DFT results

LDA predicts that iron cobalt silicide (FeCoSi4) (space group R-3m) (-2.4% biaxial strain in the (0001) plane) has a density of electronic states g(E) within roughly 0.2 eV on either side of the Fermi level of 0.581 states/eV per atom.
HSE03 predicts that S1 Se1 Zn2 (space group P3m1) has a theoretical direct band gap of 2.308 eV.
MS2 gives barium lead hafnium oxide (BaPbHf2O6) (space group P4/mmm) (remark: doubtful: it includes the strain energy of another functional's geometry) an E_form of -3.10 eV per atom.
PBE gives C2 Si1 W1 (space group P-4m2) a calculated density of 8.204 g cm⁻³, an average nearest-neighbor distance of 1.952 Å, an a-axis lattice constant of 3.156 Å, a unit-cell edge length c of 4.794 Å and a mean W-site bond distance (CN = 4) of 2.045 Å.
PBE gives sodium orthovanadate (space group I-42m) (+2.4% biaxial strain in the (001) plane, other dimensions held) a strain energy of 5.225 meV/atom and an average in-plane normal stress (+ tensile, − compressive) of 2.148 GPa.
PET-OMat-S (machine-learned potential) gives SiSn (space group R-3m) (+2% biaxial strain in the (11-20) plane) a V/N of 28.8 Å^3/atom.
r2SCAN+D3(BJ) gives In3AlGa2P6 (space group P31m) (+2% biaxial strain in the (0001) plane) (remark: doubtful) a static dielectric constant ε0 of 11.6.
PBEsol predicts that a sheet of CrOBr (on the lattice of CrOCl) has a theoretical electronic band gap of 0.53 eV.
RPBE gives MgZnSiGeO6 (space group R3) (+1% uniaxial strain along [0001]) (remark: doubtful) a harmonic mean of the directional hole effective masses of 2.224 m₀.
PBEsol predicts that the Mn-Fe-Co compound MnFeCo2 (space group P2/m) (-1.2% biaxial strain in the (010) plane) has a net magnetic moment μ of 1.98 Bohr magnetons per atom.
PET-OMat-S (machine-learned potential) predicts that As1 F6 K1 Rb2 (space group Fm-3m) (+2.25% shear strain between [001] and [110]) (remark: doubtful: this method may have relaxed the cell to another structure than the given one) has a strain energy of -10.32 meV/atom and a stress in shear of -0.010 GPa.
PBE gives C1 Hf1 Si1 Ta1 (space group R3m) an E_form of -0.55 eV per atom.
WC predicts that the Ru-Cu compound Ru7Cu (space group P4/mmm) has a theoretical electronic band gap of 0.00 eV.
PBE predicts that α-HFeO2 has a net magnetic moment μ of 0.00 Bohr magnetons per atom.
GLLB-SC predicts that C4 Ge1 Si3 (space group P3m1) (+0.75% uniaxial strain along [0001]) has a theoretical electronic band gap of 3.28 eV.
r2SCAN+rVV10 predicts that Be12Mn (space group I4/mmm) (remark: doubtful: it includes the strain energy of another functional's geometry) has an E_form of -0.05 eV per atom.